Simulation summary

Calculations on NaAs3O4I2 [Amm2] (at 8 GPa) with PBEsol+D3(BJ) yield an electron effective mass of 0.29 electron masses.
Calculations on BaLaPSe [R3m] with DFT-PBEsol yield an electron effective mass of 0.34 electron masses.
With DFT-PBEsol, we obtain for MgZnO2 [P3m1] (+1.5% uniaxial strain along [11-20]) an electron effective mass of 0.24 electron masses.
With DFT (r2SCAN), we obtain for K2CdSnI6 [R3] (+1% biaxial strain in the (0001) plane) an electron effective mass of 0.37 electron masses.
With MS1, we obtain for C5H5NO [P41212] (at 2 GPa) (remark: doubtful) an electron effective mass of 3.11 electron masses.
Calculations on C10H8N2O2S [P-1, triclinic] with rVV10 (remark: doubtful) yield an electron effective mass of 4.19 electron masses.
With mBJ, we obtain for Ca4PdS6 [R-3c, rhombohedral] an electron effective mass of 0.37 electron masses.
With DFT-PBEsol, we obtain for MoO8V2 [Cmm2, orthorhombic] an electron effective mass of 0.88 electron masses.
With DFT-PBEsol, we obtain for Cu2ZnSiS2Te2 [C2] an electron effective mass of 0.13 electron masses.
Calculations on KRhS2 [R3m, rhombohedral] with BEEF-vdW yield an electron effective mass of 0.46 electron masses.
With DFT (r2SCAN), we obtain for Sr2AlNbO6 [Fm-3m] (+2.25% biaxial strain in the (111) plane) (remark: doubtful: the result may have an error that comes from the set-up or the analysis) an electron effective mass of 0.98 electron masses.
With TASK, we obtain for BaGe3O4 [P-62c, hexagonal] (constrained to the BaSn3O4 lattice) an electron effective mass of 0.48 electron masses.